Sc3Pd4In2 (P-3m1) by r2SCAN meta-GGA -> 450 nm reflectance 37 %, 550 nm reflectance 38 %, 633 nm reflectance 50 %, 650 nm reflectance 51 %
TaNiRuZn (I-4m2) by r2SCAN meta-GGA -> 450 nm reflectance 55 %, 550 nm reflectance 57 %, 633 nm reflectance 53 %, 650 nm reflectance 53 %
PdAu6Al2 (C2/m) by r2SCAN meta-GGA -> 450 nm reflectance 52 %, 550 nm reflectance 59 %, 633 nm reflectance 71 %, 650 nm reflectance 73 %
Nb5MoRu2 (I4/mmm) by r2SCAN meta-GGA -> 450 nm reflectance 61 %, 550 nm reflectance 68 %, 633 nm reflectance 68 %, 650 nm reflectance 68 %
ScMgCu2Ga2 (P-3m1) by r2SCAN meta-GGA -> 450 nm reflectance 48 %, 550 nm reflectance 48 %, 633 nm reflectance 53 %, 650 nm reflectance 53 %
Y5In2Ga2 (Cmce) by r2SCAN meta-GGA -> 450 nm reflectance 44 %, 550 nm reflectance 48 %, 633 nm reflectance 54 %, 650 nm reflectance 56 %
Ca2AuZn3Al4 (P-4m2) by r2SCAN meta-GGA -> 450 nm reflectance 53 %, 550 nm reflectance 56 %, 633 nm reflectance 52 %, 650 nm reflectance 52 %
Cu2ZrGe (Cmcm) by r2SCAN meta-GGA -> 450 nm reflectance 49 %, 550 nm reflectance 53 %, 633 nm reflectance 53 %, 650 nm reflectance 54 %
CaAgSi2 (Pnma) by r2SCAN meta-GGA -> 450 nm reflectance 42 %, 550 nm reflectance 41 %, 633 nm reflectance 41 %, 650 nm reflectance 42 %
Fe2Co2Pt3 (Cmmm) by r2SCAN meta-GGA -> 450 nm reflectance 62 %, 550 nm reflectance 63 %, 633 nm reflectance 63 %, 650 nm reflectance 63 %
Ga7Al5 (C2/m) by r2SCAN meta-GGA -> 450 nm reflectance 95 %, 550 nm reflectance 95 %, 633 nm reflectance 95 %, 650 nm reflectance 95 %
Y4Sb2PS (P2/m) by r2SCAN+rVV10 -> 450 nm reflectance 34 %, 550 nm reflectance 32 %, 633 nm reflectance 33 %, 650 nm reflectance 34 %